Computed values

NaCl-type Zn$_{0.67}$Mg$_{0.33}$O with Sr substituting 16.7% of the cations, no applied stress, one SQS realization with cell contents Zn$_{24}$Mg$_{16}$Sr$_{8}$O$_{48}$ | r2SCAN+rVV10 | effective coordination number of O: 4.7 | mean bond length of O: 2.117 Å